- rhombohedral SnGeSeTe (R3m): r2SCAN+SOC volume 28 Å³/atom
- GeS2 (I-42d), at 4 GPa: PET-OMat-S (machine-learned potential) mean lattice thermal conductivity at 300 K 5.366 W/(m K), lattice thermal conductivity across the c axis at 300 K 4.159 W/(m K), lattice thermal conductivity along the c axis at 300 K 7.781 W/(m K), mean lattice thermal conductivity at 300 K with a single isotope of each element 5.558 W/(m K)
- trigonal CsLaMo2O8 (P-3m1): PBEsol elastic constant C44 8.51 GPa, Poisson's ratio (Hill average) 0.295, longitudinal speed of sound in a polycrystal 2.992 km/s, transverse speed of sound in a polycrystal 1.613 km/s, elastic Debye temperature 190.0 K
- Hf4IrAu (P4/mmm): HSE06 lowest optical phonon at the zone centre (negative if imaginary) 63.61 cm⁻¹
- tetragonal PdNi2Al (P4/mmm), at 5 GPa: HSE06 density of states within about 0.2 eV of the Fermi level 0.229 states/eV per atom, spin polarisation near the Fermi level 2.36 %, largest spin moment on one atom 0.756 μB
- trigonal In2Ga2As3Sb (P3m1), -0.8% uniaxial strain along [1-100]: r2SCAN lattice constant a 4.206 Å, lattice constant c 14.06 Å, density 5.483 g/cm³, mean distance to the nearest neighbour 2.551 Å, shortest distance from Sb to its first shell of neighbours 2.731 Å, longest distance from Sb to its first shell of neighbours 2.819 Å
- tetragonal MgNb2Ni3 (P4/mmm), +0.8% biaxial strain in the (001) plane: r2SCAN density of states within about 0.2 eV of the Fermi level 0.720 states/eV per atom, energy relative to the unstrained cell 1.367 meV/atom, mean in-plane stress, positive in tension 1.773 GPa
- triclinic MnIn2S2Se2 (P1): SevenNet-l3i5 (machine-learned potential) bulk modulus 28 GPa
- trigonal Ga4In2PSb5 (P3m1), +2.4% biaxial strain in the (11-20) plane: r2SCAN (remark: without LO-TO splitting) highest zone-center phonon frequency 327 cm-1
- orthorhombic Hf2CN (Pmma), on the lattice of Nb2CN: rMS-RPBEl density of states within about 0.2 eV of the Fermi level 0.264 states/eV per atom
- rhombohedral In7P2As2Sb3 (R3m), -2.4% uniaxial strain along [0001]: HSE06 energy relative to the unstrained cell 5.227 meV/atom, uniaxial stress, positive in tension -2.270 GPa
- Hf4CuC2S (P-6m2): HSE06 formation energy -1.0 eV/atom
- MoGeSi (I4mm): MACE-MPA-0 (machine-learned potential) shear modulus (Hill average) 143.7 GPa, Young's modulus (Hill average) 344.1 GPa, Poisson's ratio (Hill average) 0.197, longitudinal speed of sound in a polycrystal 7.119 km/s, transverse speed of sound in a polycrystal 4.372 km/s, elastic Debye temperature 589.4 K
- orthorhombic ordered In0.25Al0.75N (Amm2), -0.8% uniaxial strain along [100]: B1WC theoretical smallest direct gap 3.087 eV
- monoclinic HfTaSi2O7 (C2): rSCAN density of states within about 0.4 eV of the Fermi level 0.251 states/eV per atom
- orthorhombic CaMgSi3 (Pmn21): HSE06 (remark: doubtful: it includes the strain energy of another functional's geometry) formation energy -0.1 eV/atom
- H2AlI5 (P1): HSE06+D3 density 3.534 g/cm³, mean distance to the nearest neighbour 2.048 Å, lattice constant a 6.128 Å, lattice constant b 7.671 Å, lattice constant c 7.635 Å, mean distance from the I site to its first shell of neighbours 2.230 Å
- orthorhombic Hg4SSeTe2 (Amm2): r2SCAN volume 32 Å³/atom
- BaTiP2 (R-3m): vdW-DF-C09 density of states within about 0.2 eV of the Fermi level 0.273 states/eV per atom, mean Fermi velocity 5.058 10⁵ m/s
- ScNiAs (F-43m), on the lattice of ScPdAs: HSE06 theoretical band gap 0.7 eV
- rhombohedral Ca3MoO6 (R-3): PBEsol shear modulus (Hill average) 50.13 GPa, Young's modulus (Hill average) 131.4 GPa, elastic constant C11 198.6 GPa, elastic constant C12 73.34 GPa, elastic constant C13 85.22 GPa
- tetragonal Na2LiInI4 (I4/mmm): WC hole mass (harmonic mean over directions) 0.202 m_e, shear modulus (Hill average) 8.71 GPa, Young's modulus (Hill average) 22.61 GPa, elastic constant C11 43.36 GPa, elastic constant C12 4.47 GPa
- Ga6NP4As (P3m1): LC-ωPBE volume 18 Å³/atom
- ZrGaInAl (Pmmm): HSE06 volume 19 Å³/atom
- tetragonal ordered Ba0.25Sr0.75S (P4/mmm): PBEsol elastic constant C13 18.11 GPa, elastic constant C33 117.0 GPa, elastic constant C44 23.28 GPa, Poisson's ratio (Hill average) 0.244, longitudinal speed of sound in a polycrystal 4.888 km/s, transverse speed of sound in a polycrystal 2.846 km/s
- CuInGeS4 (I-4), +1% biaxial strain in the (100) plane: r2SCAN energy relative to the unstrained cell 0.938 meV/atom, mean in-plane stress, positive in tension 0.662 GPa
- orthorhombic GeC (Imm2): GFN1-xTB (tight binding) volume 13 Å³/atom
- orthorhombic Ra3SrS4 (Cmmm): r2SCAN theoretical band gap 2.7 eV
- tetragonal HgPbS2 (P-4m2): N12-SX (remark: doubtful: the cell and its end members may not have kept one structure) energy of mixing from HgS and PbS in the F-43m structure 31.79 meV/atom
- Cu2ZnPbS4 (I-4): PBEsol density of states within about 0.2 eV of the Fermi level 0.286 states/eV per atom
- monoclinic Bi4SOSe2Cl4 (Cm), +4.5% uniaxial strain along [001]: r2SCAN+D3(BJ) volume 28 Å³/atom
- orthorhombic Cs3TaS2Se2 (Fmm2), +2% biaxial strain in the (001) plane: r2SCAN energy relative to the unstrained cell 3.411 meV/atom, mean in-plane stress, positive in tension 0.664 GPa